DFT results

| Formula | Symmetry | Case | Functional | Remark | Result |
|---|---|---|---|---|---|
| rhombohedral B$_{5}$P$_{2}$AsSb$_{2}$ | R3m | ordered, space group R3m, 0% unlike pairs | HSE06 | - | volume 14.4 Å3/atom |
| tetragonal SrAu$_{2}$Zn$_{2}$ intermetallic | P4/nmm | - | r2SCAN+SOC | - | formation energy -0.56 eV per atom |
| tetragonal Ca$_{2}$Ir$_{3}$As$_{4}$ (calcium iridium arsenide) | P4mm | under uniaxial strain of +1.5% in the [001] direction | MS2 | doubtful | D(E) averaged from about 0.2 eV below to about 0.2 eV above E$_{F}$ 0.399 states/eV per atom |
| trigonal NiSb$_{4}$Te$_{7}$ | P$\bar{3}$m1 | at p = 2 GPa | PBEsol+DMFT | - | largest lasting magnetic moment of any d shell in the paramagnetic regime 0.486 Bohr magnetons; max. instantaneous d moment 1.011 Bohr magnetons; quasiparticle mass enhancement 1.595 |
| cubic Ba$_{3}$BiO (barium bismuth oxide) | Pm$\bar{3}$m | biaxial ε$_{∥}$ = +1%, (111) plane | PBEsol | - | D(E) averaged from about 0.2 eV below to about 0.2 eV above E$_{F}$ 0.522 states/eV per atom; strain energy 1.331 meV atom⁻¹; average in-plane stress (tensile positive) 0.751 GPa |
| trigonal NaLi$_{2}$AcP$_{2}$ (sodium lithium actinium phosphide) | P$\bar{3}$m1 | under uniaxial strain of +1.6% in the [0001] direction | r2SCAN | - | absorption edge at α = 10 μm⁻¹ 1.818 eV; reflectance at 589 nm 32.05 %; n(589 nm) 3.434; optical constant k at λ = 589 nm 0.745; n(193 nm) 1.338; optical constant k at λ = 193 nm 2.418 |
| cubic Hf$_{6}$WSi (hafnium tungsten silicide) | Pm$\bar{3}$ | - | HSE06 | - | bulk modulus B 115 GPa |
| hexagonal Zr$_{6}$WSb$_{2}$ (zirconium tungsten antimonide) | P$\bar{6}$2m | - | r2SCAN+rVV10 | - | volume 21.9 Å3/atom |